Calculated properties

- bare (100)-oriented copper surface, surface Cu atom (bonded to 8 Cu, and to Si of the adsorbate; 0.1 Å above the adsorbate-free surface's top heavy atom; one of 2 alike) beside the adsorbed product of the step SiMe3(NMe2) → SiMe3* + NMe2*, at a coverage of 0.99/nm²: PBEsol ΔSCF on r2SCAN+rVV10 geometries (remark: its lab check passed, but had no case like this; the product may have lower forms) binding energy of the Cu 2p3/2 photoemission line (zero at the Fermi level, calibrated using one measured line) 932.69 eV, Cu 2p3/2 BE shift from the substrate signal -0.12 eV
- RhSi in #62, stoichiometric compound: PBEsol + transition-state theory with r2SCAN vibrations (remark: the same calculation in r2SCAN missed its lab check on diffusion in compounds; a lower path may exist) diffusion activation energy Q of Rh in the c direction at 300 °C (net atomic transport, not tracer) 5.13 eV, base-10 logarithm of the net-transport diffusion coefficient of rhodium along [001], as distinct from its tracer value, in cm²/s at 100 °C -66.4, base-10 logarithm of the net-transport diffusion coefficient of rhodium along [001], as distinct from its tracer value, in cm²/s at 300 °C -42.2, base-10 logarithm of the net-transport diffusion coefficient of rhodium along [001], as distinct from its tracer value, in cm²/s at 400 °C -35.5
- NiSrGe₂ in #63, DFT-r2SCAN optimised structure, c0 < a0 < b0: r2SCAN + SOC G/A (ballistic) across (001) 0.676 ×10¹⁵ S/m², G/A (ballistic) across (100) 0.547 ×10¹⁵ S/m², G/A (ballistic) across (010) 0.368 ×10¹⁵ S/m², G/A (ballistic) across (110) 0.543 ×10¹⁵ S/m², G/A (ballistic) across (101) 0.607 ×10¹⁵ S/m², G/A (ballistic) across (011) 0.664 ×10¹⁵ S/m²
- monoclinic (P21/c) ZrO2 with Al on 6.25% of the cation sites and compensating vacancies on 1.56% of the O sites, clamped to the polar phase's (111) plane at +2% biaxial strain, in its own lowest orientation, one quasi-random Zr30Al2O63 cell: DFT (LDA) (remark: not checked against measurements; the polar phase is strongly distorted) relative energy with respect to the ferroelectric Pca2_1 film 9.9 meV per formula unit
- dissociative (e,2e) reaction of gas-phase V(SiH₃)Cl₃ leading to neutral V(SiH₃)Cl₂ and the Cl⁺ ion: r2SCAN-D4//ωB97X-D3(BJ) (remark: not checked against measurements) thermochemical reaction threshold ΔE(0 K) 16.80 eV
- Si(110), with one H on each top Si atom, etch step (*Si)(*SiH)2Si(OH) + H2O(g) → (*SiH)2Si(OH)2 + *SiH (H2O breaking the Si-Si back bond), 1.25 nm² cell: r2SCAN+rVV10 (remark: this method missed its lab check on barriers) Ea (from the adsorbed state) 1.47 eV, barrier height relative to the separated reactants 1.07 eV, backward barrier 1.61 eV
- monocation [Al(C₆H₆O₇)(H₂O)₃]⁺ in water solution, octahedral, singlet, ligand bound by 1 alcohol OH and 2 carboxyl O, protonated at carboxyl O and coordinated alcohol O; ligand, in any protonation state: citrate: ωB97M-V/SMD//B3LYP-D4 with no outer waters WBI_min(Al–O_carboxyl) 0.42, largest Wiberg bond index between Al and a carboxyl O of the ligand 0.45, Wiberg bond order from Al to the ligand's alcohol OH 0.33, minimum Al–water Wiberg bond order 0.35, maximum aluminum–water bond order (Wiberg) 0.37
- Al(111) at a terrace loading of 5.4 Cl/nm², etch step *AlCl + *Cl → AlCl2(g) (the Al is an adatom, and takes Cl from the terrace), periodic surface cell, 1.10 nm² in area: r2SCAN+rVV10 (remark: not checked against measurements; another form of the site takes a further ligand with no barrier; the saddle may be that of another motion) activation energy barrier 0.00 eV, reverse barrier from the adsorbed products 0.49 eV
- Ta₅P₃ in #62: RPBE//rev-vdW-DF2 (remark: not checked against measurements) formation free energy at 200 °C with harmonic phonons, referenced to solid Ta and black phosphorus -0.729 eV/atom, formation free energy at 300 °C with harmonic phonons, referenced to solid Ta and black phosphorus -0.724 eV/atom, formation free energy at 400 °C with harmonic phonons, referenced to solid Ta and black phosphorus -0.719 eV/atom
- wurtzite ZnO with 50% Mg on the cation sublattice, (0001) layer biaxially strained by +2%, one quasi-random Zn₂₄Mg₂₄O₄₈ structure, one polar domain: DFT-PBEsol (remark: not checked against measurements) piezoelectric coefficient e33 1.99 C/m2, piezoelectric coefficient e31 -0.58 C/m2, piezoelectric coefficient e15 -0.36 C/m2, effective thin-film piezoelectric coefficient e31,f -2.18 C/m2
- alpha-CaF₂, tantalum on the calcium site: hybrid DFT (HSE06) (remark: this charge state isn't settled) nearest-neighbour Ta–F distance, charge state +3 1.99 Å, off-centre displacement of the Ta atom at charge +3 0.03 Å, nearest-neighbour Ta–F distance, charge state +2 2.07 Å, off-centre displacement of the Ta atom at charge +2 0.01 Å, nearest-neighbour Ta–F distance, charge state +1 2.20 Å, off-centre displacement of the Ta atom at charge +1 0.00 Å
- amorphous GeS2, one Ar atom, at one cell's bottleneck, centred 2.48 Å from the nearest atom of the undisturbed glass, closest contact Ar to S 3.02 Å, at the transition state: r2SCAN+rVV10 (remark: a learned potential made the glass; the top is approximate, as no saddle converged) highest harmonic vibrational wavenumber of the guest in the rigid glass 170 1/cm, 2nd highest harmonic vibrational wavenumber of the guest in the rigid glass 130 1/cm
- SiH₃OC(CH₃)(CHC(CH₃)(O)) adsorption on Co/Si-terminated CoSi(100): RPBE//rev-vdW-DF2 (remark: the same calculation in rev-vdW-DF2 missed its lab check; a lower, chelated state may have been missed) surface binding energy of the adsorbate, Eb (negative if bound) -1.02 eV, formation energy relative to CH₄(g), H₂O(g), SiH₄(g) and H₂(g) 5.18 eV
- missing In atom with H added, near the boundary of amorphous HfO₂ on amorphous In₂O₃, distance from interface 1 into the amorphous In₂O₃: 3.0 Å: HISS (remark: one site in one model; includes a wider rearrangement of the stack; a broken-symmetry spin state; its depth differs with its charge; not checked against measurements) energy required to remove the H atom to a free neutral atom at fixed defect charge +3 4.82 eV, energy required to remove the H atom to a free neutral atom at fixed defect charge +2 4.84 eV
- In-on-B substitutional defect paired with a neighbouring H adatom in unsupported monolayer h-BN: hybrid DFT (HSE06) (remark: depends on the cell's size; not checked against measurements) E_bind (positive means attraction) for neutral defects 3.57 eV
- B1 MgO, interstitial indium diffusion, path: the lowest for long-range travel, charge +1: hybrid DFT (HSE06) (remark: a rival form or path lies close; not checked against measurements) lowest eigenvalue of the saddle-point elastic dipole tensor relative to the orientation-averaged ground state (positive for lattice expansion) -11.3 eV, middle eigenvalue of ΔP = P_saddle − ⟨P_ground state⟩, with ⟨ ⟩ the average over orientations (positive for lattice expansion) 6.4 eV, ΔP_max, largest principal elastic dipole of the transition state after subtracting the orientation-averaged ground-state dipole (positive for dilatation of the crystal) 15.0 eV